Computed values

Formula  Method  Electronic density of states near the Fermi level (within about 0.2 eV) [states/eV per atom]
delta-niobium nitride  revPBE  0.481